DFT results

Pu2Pd2In in P4/mbm, (1 0 0) surface, 3.7-Å-thick slab by PBEsol+SOC (remark: not the ground state) => work function 3.06 eV